Task: estimate the HSE06 on r2SCAN geometries result for an O atom (bonded to 2 In, 1 Ga and 1 Zn; 2.95 Å from the defect) at an O vacancy holding one H (charge -1; as H on metal; the missing O was bonded to 2 In and 1 Ga; nearest metals Ga at 1.9 Å, In at 2.3 Å, In at 2.3 Å, In at 3.3 Å and In at 3.5 Å) in amorphous In-Ga-Zn oxide (In:Ga:Zn = 3:2:1) (remark: such values missed their lab check; a learned potential made the glass; it may ionize in a larger cell; metals trap two of the electrons, and in HSE06 such forms are almost never as stable as charge +1).
Answer: quadrupole coupling C_Q of ¹⁷O 3.25 MHz